First-principles data

According to LDA, Sc2O2Se (P-3m1) (-1% uniaxial strain along [0001]) has a theoretical band gap of 1.04 eV.